First-principles data

r2SCAN on r2SCAN+rVV10 geometries predicts that an O atom (bonded to H and C, and to Hf of the surface; accepting an H bond from N, donating an H bond to O) of intact adsorbed EtOH on aminated m-HfO2(001) surface with bridging NH2 and bridging OH coverages of 3.8 and 3.8 nm⁻², respectively (surface concentration Γ = 0.95 nm⁻²) (remark: the surface is metastable, as it has a lower form) has a Bader charge of O (ground state) of -1.26 e, a Bader charge of O (with the core hole, counting its charge) of -0.81 e and an adsorbate's gain of Bader electrons with the core hole (which overstates the charge transfer) of 0.17.
r²SCAN predicts that Ag on Zn's site next to Al on Zn's site in wurtzite ZnO [P63mc] (charge 0) has a Bader charge of O (one atom 1.2 Å from the defect's centre) of -1.43 e, a Bader charge of O (one atom 2.4 Å from the defect's centre) of -1.44 e, a Bader charge of O (one atom 2.5 Å from the defect's centre) of -1.44 e, a Bader charge of Zn (one atom 2.8 Å from the defect's centre) of 1.27 e, a Bader charge of O (mean over 2 atoms 2.8 Å from the defect's centre) of -1.24 e and a Bader charge of O (one atom 3.3 Å from the defect's centre) of -1.43 e.